First-principles data

| Crystal | Symmetry | System | Functional | Computed bandgap energy [eV] | expt. |
|---|---|---|---|---|---|
| Sn2S2SeTe | Pm | sheet, 1 layer | r2SCAN+rVV10 | 0.15 | - |
| CeCoGe | P4/nmm | (100) surface, 6.1 Å film | GGA-PBEsol | 0.00 | - |
| Sn$_{2}$NiF$_{6}$(10$\bar{1}$0) | P$\bar{3}$, no. 147 | 5.1 Å film | HSE03 | 3.27 | - |
| ZrPtPdIn(110) | F$\bar{4}$3m, no. 216 | 6.9 Å film | HSE | 0.00 | - |
| Hf$_{5}$C$_{4}$N | I4/m, no. 87 | - | HSE | 0.00 | - |
| CdAt$_{2}$ | R$\bar{3}$m, no. 166 | isolated sheet, 1 layer | HSE06+D3 | 2.83 | - |
| Hf$_{2}$PdSi$_{2}$(100) | C2/m, no. 12 | 13.4 Å film | GGA-PBEsol | 0.00 | - |
| Sr$_{3}$LaMgIn$_{3}$ | R3m, no. 160 | - | HSE | 0.00 | - |
| Pt$_{4}$S$_{2}$Se$_{3}$Te$_{3}$ | Cm, no. 8 | - | rVV10 | 0.00 | - |
| AlB2-type TiB2 | P6/mmm | (10-11) surface, 6.1 Å film | r²SCAN | 0.00 | bulk TiB2 (P6/mmm): band gap = 0 eV (a metal, no gap) |
| CoGaGe(100) | P4/nmm, no. 129 | 3.9 Å film | HSE | 0.00 | - |
| In$_{3}$GaAsSb$_{3}$(11$\bar{2}$0) | R3m, no. 160 | 6.7 Å film | r2SCAN+D3(BJ) | 0.43 | - |
| CaMgAu$_{2}$(11$\bar{2}$0) | R$\bar{3}$m, no. 166 | 9.3 Å film | HSEsol | 0.00 | - |
| yttrium monocarbide (YC) | C2/m, no. 12 | (010) slab, 5.2 Å film | HSE | 0.00 | - |
| TeO2 | Ima2 | - | r²SCAN | 3.21 | TeO2 (α, P41212): optical gap = 3.75 eV |
| In$_{2}$Al$_{3}$GaAs$_{4}$Sb$_{2}$ | P1, no. 1 | - | HSE | 1.36 | - |